Simulation summary

When the Zn(P2O7)(H2O)4²⁻ ion in water solution (octahedral, singlet, ligand bound by 2 phosphoryl O; ligand, in any protonation state: pyrophosphate) is calculated with B3LYP-D4/C-PCM with no outer waters, the shortest bond length from Zn to the ligand's phosphoryl O is 2.051 Å, the longest bond length from Zn to the ligand's phosphoryl O is 2.063 Å, the shortest bond length from Zn to water is 2.166 Å and the longest bond length from Zn to water is 2.187 Å.